Computed values

Calculations on Ba2O (Pa-3) with r2SCAN yield a D_calc of 5.80 g/cc, a decomposition energy (negative if stable) of 421 meV per atom and an atomization energy per atom of 3.74 eV/atom.
With r2SCAN+rVV10, we obtain for LiCuNi2V2O8 (C2/m, monoclinic) a bulk modulus B of 138 GPa.
Calculations on a neutral sulfur monovacancy in tin(II) sulfide (SnS) (Pnma, orthorhombic) with HSE06+D3 yield a change in total cell magnetization due to one vacancy of 0.00 μB.
Calculations on Ti2SnO6 (C2/c, monoclinic) with G0W0 from r2SCAN yield a computed smallest vertical QP gap minus fundamental QP gap (G₀W₀ without e–h interaction) of 0.04 eV.
With r2SCAN, we obtain for the (110) Sr23Zr4GeO32 surface (Cm, monoclinic) a γ_surf of 0.6 J/m^2.
With r2SCAN, we obtain for tungsten diboride (WB2) (R-3m, rhombohedral) a D_calc of 11.92 g/cc, a decomposition energy (negative if stable) of 18 meV per atom, an atomization energy per atom of 7.13 eV/atom and a DOS at E_F of 0.11 per eV per atom. As measured, WB2 (hexagonal) has a density of 12.75 g/cm³.
With r2SCAN, against HSE06's band edges, we obtain for the hydrogen interstitial in aluminium antimonide (AlSb) (F-43m, cubic) a donor transition level below the conduction band minimum of 1.12 eV, an acceptor energy level E_A measured from the top of the valence band of 0.66 eV, a depth ΔE of the deepest defect level from the closer of E_c and E_v of 0.66 eV and a defect formation energy of interstitial hydrogen in the +1 charge state for E_F at the top of the valence band of 1.31 eV.
Calculations on Cu2ZnIn2S5 (Cm, monoclinic) with HSE06 yield a computed E_gap of 1.2 eV.
With HSE06, we obtain for Ag15AlSn7TcSe8S16 (P1, triclinic) a computed E_gap of 1.0 eV.
Calculations on Ti2Nb4N3Cl6 (C2/m, monoclinic) with r2SCAN+D4 yield a heat of formation of -1.6 eV/atom.
Calculations on ScW2AlB4 (P63/mmc, hexagonal) with r2SCAN yield a bulk modulus B of 231 GPa.
With r2SCAN+rVV10, we obtain for ScMgB3 (R-3m, rhombohedral) a computed E_gap of 0.0 eV.